Simulation summary

r2SCAN shifted to the HSE06 gap gives CuVO₃F [No. 2] a n(0) of 2.25, a high-frequency dielectric constant of 5.08, a n(589 nm) of 2.36, a long-wavelength refractive-index anisotropy of 0.344, a birefringence value (Δn) at λ = 589 nm of 0.382 and a νd of 16.